Crystal & System & Functional & Remark & Result \\
\hline
amorphous SiO2 with 4.1 OH per nm² & AsH3 adsorbed, 1.45 nm² cell & r2SCAN+rVV10 & one patch of a glass that a learned potential made; the slab has a lower form & adsorption-induced change in cell dipole moment, positive with the positive end outward 0.02 e Å; zero-point energy correction to the adsorption energy 0.05 eV; harmonic entropy change of adsorption, ΔS_ads(250 °C, 1 bar) -123 J/(mol K) \\
bare ruthenium(0001) & reaction Ru(EtCp)2 → C14H17Ru* + H* (by C-H scission; Ru(EtCp)2 = bis(ethylcyclopentadienyl)ruthenium) at a full inhibitor layer of butylamine (bound by BuNH2 → C4H10N* + ½ H2; 2.5 per nm²), less one molecule per cell,, 1.57 nm² cell & optB88-vdW//r2SCAN+rVV10 & not checked against measurements; the inhibitors move aside, over an unknown barrier & ΔE_rxn (separated reactants → adsorbed products) -2.45 eV \\